First-principles data

Q: What does LDA give for TaTi3Te8 in P-3m1?
A: The near-Fermi-level density of states (DOS, window half-width ≈ 0.4 eV) is 0.537 states/eV per atom.

Q: What does PBEsol give for Ti2TaWAl8 in Imm2 (+1.5% strain along [100], no Poisson relaxation)?
A: The near-Fermi-level density of states (DOS, window half-width ≈ 0.4 eV) is 0.511 states/eV per atom, the E_strained − E_unstrained is 2.140 meV/atom and the uniaxial stress (+ tensile, − compressive) is 2.959 GPa.

Q: What does GFN1-xTB (tight binding) give for TaMo3S8 in Imm2?
A: The near-Fermi-level density of states (DOS, window half-width ≈ 0.4 eV) is 0.296 states/eV per atom.

Q: What does PBEsol give for gold dioxide in Fd-3m (remark: doubtful)?
A: The near-Fermi-level density of states (DOS, window half-width ≈ 0.4 eV) is 0.937 states/eV per atom.

Q: What does LDA give for Nb2WMoSe8 in Imm2 ((010) in-plane biaxial strain of +2%) (remark: doubtful)?
A: The near-Fermi-level density of states (DOS, window half-width ≈ 0.4 eV) is 0.397 states/eV per atom.

Q: What does vdW-DF give for CdCuAl4O8 in F-43m ((001) in-plane biaxial strain of -1%) (remark: doubtful)?
A: The near-Fermi-level density of states (DOS, window half-width ≈ 0.4 eV) is 0.246 states/eV per atom and the spin polarization around the Fermi energy is -71.73 %.

Q: What does PBE give for Hf4CNS2 in P312 (remark: doubtful)?
A: The near-Fermi-level density of states (DOS, window half-width ≈ 0.4 eV) is 0.327 states/eV per atom.

Task: estimate the PBEsol result for Fe3TeO6 in R-3 (at the lattice parameters of Mn3TeO6) (remark: doubtful: the cells may be in different spin or electronic states, so their differences needn't come from the stated change).
Answer: near-Fermi-level density of states (DOS, window half-width ≈ 0.4 eV) 0.743 states/eV per atom, spin polarization around the Fermi energy -91.55 % and highest spin moment of any atom 3.732 μB